Crystal  Symmetry  Case  Theory  Remark  Result
AgCN4H4  P-1  Pt substituting for Ag, 1 in 4  DFT (PBEsol)  -  total spin magnetic moment of the cell 1 μB; largest on-site spin moment 0.557 μB
ordered CsZn1.5Cd2.5PAs2  #42  -  DFT (r2SCAN)  -  heat of formation -0.33 eV per atom
Nb2Co3Zn2(0001) slab  #166  19.0 Å slab  DFT (PBEsol)  -  mean distance to the closest neighbouring atom 2.442 Å; height difference between the highest and lowest nuclei in the film 17.59 Å; min. internuclear distance 2.418 Å
NbPdSi(110) slab  #62  9.7 Å slab  r²SCAN+rVV10  -  vacuum work function 4.24 eV
ZrIrPdAl  F-43m  (110) surface, 4.5 Å film  DFT (PBEsol)  -  vacuum work function 3.96 eV
SrCa3MgZn3  Fmmm  -  MACE-MPA-0 (machine-learned potential)  -  arithmetic mean of the Voigt and Reuss shear moduli 16.97 GPa; aggregate Young's modulus Y (VRH) 41.70 GPa; frequency of the highest optical mode at Γ in the computed cell 194.6 cm⁻¹; energy relative to the composition-weighted average of Sr4MgZn3 and Ca4MgZn3 in their I4/mmm forms 9.378 meV per atom; polycrystalline Poisson's ratio ν (Hill average) 0.229; polycrystalline longitudinal sound velocity 3.885 km s⁻¹
KInS  Cmcm  -  PET-OMAD-S (machine-learned potential)  -  bulk modulus 24 GPa
RhCo  I41/amd  (001) surface, 12.9 Å film  hybrid DFT (HSE06)  -  calculated E_g 0.00 eV
VAlO3  P21/m  (100) surface, 19.6 Å film  DFT (r2SCAN)  not the ground state; doubtful: two programs disagree under PBEsol  largest on-site spin moment 1.695 μB
VIr8  #139  -  hybrid DFT (HSE06)  -  density of states within about 0.4 eV of the Fermi energy 0.718 states/eV per atom
Y3RhIn3Ge2  P-62m  -  DFT (PBEsol)  -  atomic volume 21.3 Å^3/atom
Zr2NbBi(110) slab  #123  12.9 Å slab  DFT (r2SCAN)  -  density of states within about 0.2 eV of the Fermi energy 0.723 states/eV per atom
CaMgSb2(100) slab  #59  10.9 Å slab  HISS  -  calculated E_g 0.00 eV
TaWMo2S8  #6  neutral S vacancy (V_{S}) (site 4 of 8), simulation box of 24 atoms  r²SCAN+D3(BJ)  -  density of states within about 0.4 eV of the Fermi energy 0.280 states/eV per atom
TiTa2Nb5C4  #156  -  DFT (r2SCAN)  -  density of states within about 0.4 eV of the Fermi energy 0.475 states/eV per atom
Te(311) slab  #221  9.5 Å slab  WC  doubtful: it includes the strain energy of another functional's geometry  surface energy σ 0.34 J/m2
Fe3Pt2Ni(101) slab  #123  10.3 Å slab  vdW-DF-cx  doubtful: it includes the strain energy of another functional's geometry  surface energy σ 2.88 J/m2
Y3PtIn3Sn2  #189  -  MACE-MPA-0 (machine-learned potential)  -  C44 37.31 GPa; polycrystalline Poisson's ratio ν (Hill average) 0.327; polycrystalline longitudinal sound velocity 3.657 km s⁻¹; transverse acoustic velocity v_T in polycrystalline form 1.856 km s⁻¹; Debye temperature Θ_D from the average sound velocity 212.5 K
KBr3(11-20) slab  #166  10.6 Å slab  DFT (r2SCAN)  -  conduction band minimum below the vacuum level 4.27 eV
La2AgSi2  #12  -  PET-OMAD-S (machine-learned potential)  -  atomic volume 23.1 Å^3/atom
Ni2TlSe2  I4/mmm  (101) surface, 3.7 Å film  rVV10  -  density of states within about 0.2 eV of the Fermi energy 0.855 states/eV per atom
Sc2VAlO6  #146  N-for-O substitution (N_{O}) (site 2 of 2), 16.7% N substitution  r²SCAN0  -  calculated max. energy gap near E_F 4.592 eV; calculated E_LUMO − E_HOMO 4.592 eV; total spin magnetic moment of the cell 1 μB; largest on-site spin moment 0.848 μB
ordered Ge0.25Si0.75(100) slab  #115  H-terminated 13.6 Å slab  DFT (LDA)  -  calculated min. direct gap 0.850 eV
Cd2HgS3  Cm  Se substituting for S (site 2 of 6), 1 in 18  MS-B86bl  -  calculated max. energy gap near E_F 0.839 eV; calculated E_LUMO − E_HOMO 0.839 eV
Hf5MnRh4  P4/mmm  -  DFT (PBEsol)  -  unit cell dimension a 3.184 Å; unit-cell parameter c 16.28 Å; crystal density 13.68 g/cm^3; mean distance to the closest neighbouring atom 2.760 Å; min. internuclear distance 2.711 Å
Sb6Se6TeS2  #8  -  HSE06+D3  -  energy relative to the composition-weighted average of Sb2Se2Te and Sb2Se2S in their R3m forms 0.137 meV per atom
ordered Cd0.5Zn0.5O(010) slab  #36  12.6 Å slab  HSEsol  doubtful: this k-mesh is coarse for a metal  conduction band minimum below the vacuum level 4.91 eV
Na3NbSe4(001) slab  #217  11.0 Å slab  hybrid DFT (HSE06)  -  mean distance to the closest neighbouring atom 2.641 Å; height difference between the highest and lowest nuclei in the film 10.39 Å; min. internuclear distance 2.390 Å
UFeSi(010) slab  #62  3.8 Å slab  DFT (PBEsol)  -  surface energy σ 1.77 J/m2
Ba2CuGa7  P4mm  neutral Ba vacancy (next to 4 Cu and 12 Ga), 30-atom cell, from the pure elements  hybrid DFT (HSE06)  doubtful: it includes the strain energy of another functional's geometry  formation enthalpy 3.48 eV
TiNb  #139  -  hybrid DFT (HSE06)  -  calculated E_g 0.00 eV
Ca4ZnCu5Al2  #38  -  DFT (PBEsol)  -  bulk modulus 67 GPa